Simulation summary

(1 0 0)-oriented Sc2Ni2Sn surface [P4/mbm], 7.0 Å film by GGA-PBEsol → average nearest-neighbor distance 2.540 Å, geometric slab thickness excluding atomic radii 5.559 Å, closest atom–atom distance 2.451 Å
Ag3In [P-6m2], (11-20) surface, 4.6 Å film by GGA-PBE → average nearest-neighbor distance 2.833 Å, geometric slab thickness excluding atomic radii 3.883 Å, closest atom–atom distance 2.747 Å
(0 1 0)-oriented brookite TiO2 surface, 13.9 Å film by LDA → CBM depth below vacuum 5.8 eV [lab value: TiO2 (phase not stated): electron affinity 4 eV]
(0001)-oriented ScSn3 surface [P63/mmc], 8.4 Å film by vdW-DF-cx → work function Φ 4.0 eV
spinel Ge3N4, neutral vacant N site (VN), 28-atom cell, N-rich by GGA-PBEsol → defect formation enthalpy ΔHf 2.4 eV
TaWMo2 [Cmm2], (010) surface, 9.1 Å film by LDA → computed VBM–CBM gap 0.0 eV
Ca2PbF6 [P-3m1], (10-10) surface, 3.5 Å film by RPBE (remark: doubtful: it includes the strain energy of another functional's geometry) → γ_surf 0.4 J m-2
B20 MnSi [P213], (001) surface, 9.0 Å film by GGA-PBEsol → electronic DOS in a window of about ±0.2 eV centered on the Fermi energy 0.575 states/eV per atom, near-EF spin polarization -36.29 %, maximum local spin moment 2.770 Bohr magnetons
Mg2SnGeO6 [R3] by rigid-ion Morse (force field) → bulk modulus B0 165 GPa
Ta3Nb3Ga4 [Amm2] by r²SCAN → electronic DOS in a window of about ±0.4 eV centered on the Fermi energy 0.358 states/eV per atom
ZrTa4C5 [C2/m], substitutional Mo on the Ta site (MoTa) (site 2 of 2), 1 in 12 by GGA-PBEsol → electronic DOS in a window of about ±0.4 eV centered on the Fermi energy 0.295 states/eV per atom
PdSe [P63/mmc] by PW91 (remark: doubtful: it includes the strain energy of another functional's geometry) → enthalpy of formation -0.2 eV per atom
beta-InSe [P63/mmc], neutral In vacancy, 32-atom cell, Se-rich by PBE+D3(BJ) → defect formation enthalpy ΔHf 1.5 eV
NaBiS2 [Fdd2] by GGA-PBE → mean atomic volume 24 Å³ per atom
Si3C [R-3m] by r²SCAN → lattice parameter along the a axis 3.430 Å, unit cell dimension c 34.90 Å
InGaAl2O6 [Cm] by vdW-DF-C09 → enthalpy of formation -2.5 eV per atom
(11-20)-oriented RbO3Cl surface [R3m], 12.1 Å film by GGA-PBE → CBM depth below vacuum 1.1 eV
In2GaAl2As5 [Cm], substitutional Pb on the In site (PbIn) (site 2 of 2), 1 in 6 by PW91 (remark: doubtful) → M_tot per cell 0.035 Bohr magnetons, maximum local spin moment 0.004 Bohr magnetons
TiPdAlAs [Pmn21] by PET-OMat-S (machine-learned potential) → Voigt–Reuss–Hill shear modulus 30.86 GPa, Hill-averaged Young's modulus 84.31 GPa
Sn2S3Se [P2/m], Cl substituting for Se, 1 in 4 by PBE+D3(BJ) (remark: doubtful) → unit cell dimension c 11.77 Å
WMoS4 [Cm], 2D sheet, 1 layer by PBE+D3(BJ) → cleavage energy Ecl 0.5 J m-2
(0 1 0)-oriented Li2TaNbO6 surface [Amm2], 6.6 Å film by GGA-PBEsol → ionisation energy 7.8 eV
(11-20)-oriented WC-type NbN surface [P-6m2], 7.4 Å film by GGA-PBEsol → work function Φ 4.1 eV [lab value: NbN (phase not stated): work function 3.92 eV]
Mn2SeTe [Cm], neutral Se vacancy, 32-atom cell, from the pure elements by r2SCAN+rVV10 (remark: doubtful: it includes the strain energy of another functional's geometry) → defect formation enthalpy ΔHf 4.2 eV